Formula; System; Theory; Remark; Result
α-cristobalite SiO2(101) with 4.9 single silanols per nm²; "C atom (in C6H19HfN4; bonded to 3 H and C; one of 2 alike) of the adsorbed product of the step O-Hf(NEtMe)3* + N2H4 → O-Hf(NEtMe)2(NHNH2)* + HNEtMe (earlier: Hf(NEtMe)4 binds at O-H and loses NEtMe as HNEtMe), coverage 0.61 per nm²"; PBEsol ΔSCF on r²SCAN+rVV10 geometries; "not checked against measurements; the product may have lower forms"; C 1s core-level shift (CLS) relative to the C atom with 3 H and one C as nearest neighbors in the free Hf(NEtMe)4 molecule -0.17 eV
Ru(0001) surface with a 1/4 ML p(2×2) oxygen adlayer in hcp hollow sites; C atom (bonded to 3 H and C) of intact adsorbed EtOH, coverage 0.99 per nm²; RPBE ΔSCF on r²SCAN+rVV10 geometries; "not checked against measurements; the hole is probably overscreened in this small cell"; core-level C 1s binding-energy shift (relative to C bonded to 3 H and C in gaseous EtOH, after adding the adsorbate-free surface's work function) -0.54 eV
clean α-Al2O3(0001) surface; C atom (bonded to H and 2 C) of intact adsorbed thiophene, coverage 0.73 per nm²; r²SCAN ΔSCF on r²SCAN+rVV10 geometries; not checked against measurements; "core-level C 1s binding-energy shift (relative to C bonded to H and 2 C in gaseous thiophene) 0.11 eV; initial-state part of the C 1s shift (relative to C bonded to H and 2 C in gaseous thiophene) 1.06 eV; final-state (screening) part of the C 1s shift (relative to C bonded to H and 2 C in gaseous thiophene) -0.95 eV"
bare Mo(110) surface; C atom (bonded to 3 H and C) of intact adsorbed Si(nPr)Cl3, coverage 0.89 per nm²; r²SCAN ΔSCF on r²SCAN+rVV10 geometries; "not checked against measurements; at best metastable, as a reacted form is lower"; "core-level C 1s binding-energy shift (relative to C bonded to 3 H and C in gaseous Si(nPr)Cl3, after adding the adsorbate-free surface's work function) -1.27 eV; initial-state part of the C 1s shift (relative to C bonded to 3 H and C in gaseous Si(nPr)Cl3, after adding the adsorbate-free surface's work function) 0.66 eV; final-state (screening) part of the C 1s shift (relative to C bonded to 3 H and C in gaseous Si(nPr)Cl3, after adding the adsorbate-free surface's work function) -1.93 eV"